Simulation summary

According to B3LYP-D4/C-PCM with 12 explicit outer waters, [Cu(H2PO4)2(H2O)3] (solvent: water) (square pyramidal, doublet, ligand bound by 2 phosphoryl O, protonated at phosphoryl O ×4; ligand, in any protonation state: phosphate) has an average distance from copper to the bound phosphoryl oxygen of 1.968 Å, an average Cu–OH₂ bond length of 2.119 Å, a hydrogen-bond number NHB (donor: solute, acceptor: outer waters) of 8 and a H-bond count with outer waters (solute as acceptor) of 8.